Calculated properties

amorphous InGaZnO₄, O atom (bonded to 1 In, 1 Ga and 1 Zn; 2.48 Å from the defect) at interstitial H (charge -1; as H on metal; nearest metals Zn at 1.6 Å, Zn at 1.7 Å, Zn at 3.0 Å, Ga at 3.1 Å and Zn at 3.2 Å) by LAK on r²SCAN geometries (remark: such values missed their lab check; a learned potential made the glass; usually not the lowest form at this charge) -> ¹⁷O quadrupole coupling C_Q (eQV_zz/h) 3.75 MHz